Simulation summary

ordered Hf0.5Ti0.5Si2 [Amm2, #38], tantalum dopant on a hafnium site, site fraction 1/9 by RPBE (remark: doubtful: it includes the strain energy of another functional's geometry) => ΔE_sub 0.80 eV